formula	symmetry	theory	shear modulus [GPa]	Young's modulus [GPa]
Fe5Si4Ti	R-3m	DFT (r2SCAN)	164	409